{"compound": "gaseous MoF5(NHMe)⁻", "system": "doublet, anion of: pentafluoro(methylamido)molybdenum", "method": "ωB97X-D3(BJ)", "minimum center–ligand bond length r(Mo–F) [Å]": 1.878, "longest Mo–F distance from the central atom to a ligand [Å]": 1.952, "interatomic distance d(Mo-N) [Å]": 1.929, "narrowest F–Mo–F angle [°]": 85, "largest F–Mo–F bond angle [°]": 176, "smallest fluorine–molybdenum–nitrogen angle [°]": 86}
{"compound": "gaseous MoF4Cl⁻", "system": "triplet, anion of: chlorotetrafluoromolybdenum", "method": "ωB97X-D3(BJ)", "minimum center–ligand bond length r(Mo–F) [Å]": 1.865, "longest Mo–F distance from the central atom to a ligand [Å]": 1.961, "interatomic distance d(Mo-Cl) [Å]": 2.414, "smallest chlorine–molybdenum–fluorine angle [°]": 91, "maximum Cl-Mo-F angle [°]": 180, "narrowest F–Mo–F angle [°]": 89}
{"compound": "gaseous MoF5(OH)", "method": "PBE0-D3(BJ)", "shortest Mo-F distance, centre to ligand [Å]": 1.828, "largest Mo-F separation between central Mo and a ligand F [Å]": 1.843, "interatomic distance between the central molybdenum atom and the oxygen atom of the ligand [Å]": 1.825, "intrinsic atomic orbital charge on the central Mo [e]": 2.28, "net Bader charge on the Mo center [e]": 3.25}
{"compound": "gaseous MoF3(NH2)⁻", "system": "quartet, anion of: amidotrifluoromolybdenum", "method": "ωB97X-D3(BJ)", "minimum center–ligand bond length r(Mo–F) [Å]": 1.937, "longest Mo–F distance from the central atom to a ligand [Å]": 2.015, "interatomic distance d(Mo-N) [Å]": 1.957, "narrowest F–Mo–F angle [°]": 92, "largest F–Mo–F bond angle [°]": 168, "smallest fluorine–molybdenum–nitrogen angle [°]": 91}